First-principles data

| Crystal | Case | Theory | Remark | εr^S (static, mean) | Smallest principal component of the clamped static dielectric tensor | Median principal value of the static relative permittivity tensor, constant strain | Largest principal low-frequency dielectric constant, clamped (fixed strain) |
|---|---|---|---|---|---|---|---|
| Y+Ta co-substituted HfO2 with the tetragonal P42/nmc structure (cation-site fractions: 6.25% Y, 6.25% Ta) | stress-free, one quasi-random Hf28Y2Ta2O64 cell | r2SCAN+rVV10 | this method missed its lab check; the tetragonal cell is distorted, and is tetragonal only on average; functionals disagree widely | 41.9 | 20.0 | 49.6 | 56.0 |
| monoclinic (P21/c) ZrO2 with Sc on 12.5% of cation sites and F on 6.25% of anion sites | stress-free, one quasi-random Zr28Sc4O60F4 cell | r2SCAN+rVV10 | - | 18.6 | 15.8 | 19.6 | 20.2 |